We ran HSE06 on a (112̄0)-oriented ordered Cd₀.₇₅Hg₀.₂₅Te surface (space group P3m1) (t_film = 11.5 Å) and found that its conduction band minimum below the vacuum level is 3.8 eV.

We ran PBEsol on the (010) surface of Ga4BNP4 (space group Cm) (3.6 Å film) and found that its conduction band minimum below the vacuum level is 3.8 eV.